Computed values

Crystal; System; Functional; Remark; Energy difference ΔE with respect to F at the surface adsorption site [eV]
F at a subsurface interstitial site of the Si/Ti-terminated TiSi(210) surface; axes b < c < a, the most weakly bound atom of an adsorbed layer of 5.1 F atoms/nm² (5 per cell), with the others left on the surface, most stable site up to 2.15 Å deep; r²SCAN+rVV10 on rescaled rev-vdW-DF2 geometries; the same calculation in rev-vdW-DF2 missed its lab check on pure metals; 1.75
F in a subsurface interstitial site below the Al-terminated (110) face of TiAl in the γ phase; indices of the four-atom cell, the most weakly bound atom of an adsorbed layer of 10.2 F atoms/nm² (7 per cell), with the others left on the surface, most stable site up to 2.15 Å deep; BEEF-vdW on rescaled rev-vdW-DF2 geometries; "the same calculation in rev-vdW-DF2 missed its lab check on pure metals; metastable, as a structure with another adatom moved lies lower"; 2.50